the reaction cyclo[C(CH2CH3)CH2CHCHCHCH]* → PhEt* + H* on Mo(110), PhEt: ethylbenzene by RPBE//rev-vdW-DF2 => activation barrier relative to the adsorbed reactant 0.09 eV